Simulation summary

Y2TiNiO6 (space group P21/c) / r2SCAN+rVV10 (remark: doubtful: it includes the strain energy of another functional's geometry) / formation energy referenced to the Pnma phases of YTiO3 and YNiO3 -199.1 meV atom⁻¹